DFT results

Q: What does r2SCAN give for Cs20Li2Cu8GeNb8MoTe40 (C2)?
A: The shear modulus G is 5 GPa and the modulus of elasticity is 14 GPa.

Q: What does r2SCAN give for ThZr2O6 (P-1)?
A: The shear modulus G is 85 GPa and the modulus of elasticity is 220 GPa.

Task: estimate the r2SCAN result for monoclinic Ta₂₄ScAs₁₆S₁₆ (Pm, no. 6).
Answer: shear modulus G 70 GPa and modulus of elasticity 173 GPa

Task: estimate the r2SCAN result for orthorhombic Ga₂NiCa (Cmcm, no. 63).
Answer: shear modulus G 39 GPa and modulus of elasticity 97 GPa

Task: estimate the r2SCAN result for triclinic GaHgO₂ (P-1, no. 2).
Answer: shear modulus G 40 GPa and modulus of elasticity 103 GPa

Q: What does r2SCAN give for triclinic V₂AgF₇ (P-1, no. 2)?
A: The shear modulus G is 27 GPa and the modulus of elasticity is 70 GPa.

Task: estimate the r2SCAN+U result for Li2PbW3O12 (C2/c).
Answer: shear modulus G 34 GPa and modulus of elasticity 86 GPa

Q: What does r2SCAN+U+rVV10 give for tetragonal NiPb₂F₆ (I4/mmm, no. 139)?
A: The shear modulus G is 28 GPa and the modulus of elasticity is 76 GPa.

Task: estimate the r2SCAN+rVV10 result for orthorhombic MoAg₂O₄ (Cmcm, no. 63).
Answer: shear modulus G 10 GPa and modulus of elasticity 28 GPa

Task: estimate the r2SCAN result for monoclinic Bi₂Ba₈O₁₁ (P2₁/c, no. 14).
Answer: shear modulus G 23 GPa and modulus of elasticity 61 GPa

Task: estimate the r2SCAN result for monoclinic Au₅MgBa₄ (P2₁/m, no. 11).
Answer: shear modulus G 13 GPa and modulus of elasticity 34 GPa

Q: What does r2SCAN give for triclinic Bi₁₃Tm₃O₂₄ (P1, no. 1)?
A: The shear modulus G is 32 GPa and the modulus of elasticity is 79 GPa.

Q: What does r2SCAN give for triclinic BiCeBa₂O₆ (P-1, no. 2)?
A: The shear modulus G is 50 GPa and the modulus of elasticity is 131 GPa.

Q: What does r2SCAN give for orthorhombic GaRu₃Sc₂ (Cmmm, no. 65)?
A: The shear modulus G is 67 GPa and the modulus of elasticity is 179 GPa.

Task: estimate the r2SCAN result for cubic Pb₂₆RbSe₂₆F (Fm-3m, no. 225).
Answer: shear modulus G 25 GPa and modulus of elasticity 63 GPa

Task: estimate the r2SCAN+rVV10 result for Cu2HgAl2Te5 (C222).
Answer: shear modulus G 23 GPa and modulus of elasticity 60 GPa

Task: estimate the r2SCAN+rVV10 result for tetragonal YLa₄ON₄ (I4/m, no. 87).
Answer: shear modulus G 76 GPa and modulus of elasticity 192 GPa

Q: What does r2SCAN give for orthorhombic MoKO₃ (Cmcm, no. 63)?
A: The shear modulus G is 57 GPa and the modulus of elasticity is 145 GPa.

Task: estimate the r2SCAN+U result for monoclinic LaBaF₅ (C2/c, no. 15).
Answer: shear modulus G 17 GPa and modulus of elasticity 47 GPa

Task: estimate the r2SCAN+rVV10 result for rhombohedral HfCa₃P₂Se₂ (R-3m, no. 166).
Answer: shear modulus G 51 GPa and modulus of elasticity 123 GPa

Q: What does r2SCAN give for triclinic Hf₄As₈O₂₇ (P1, no. 1)?
A: The shear modulus G is 24 GPa and the modulus of elasticity is 51 GPa.

Task: estimate the r2SCAN+rVV10 result for hexagonal RaTe (P6₃/mmc, no. 194).
Answer: shear modulus G 15 GPa and modulus of elasticity 39 GPa

Q: What does r2SCAN give for orthorhombic GeB₂O₄ (Ama2, no. 40)?
A: The shear modulus G is 103 GPa and the modulus of elasticity is 252 GPa.

Q: What does PBEsol give for cubic Rh₂ZrMg (Fm-3m, no. 225)?
A: The shear modulus G is 69 GPa and the modulus of elasticity is 182 GPa.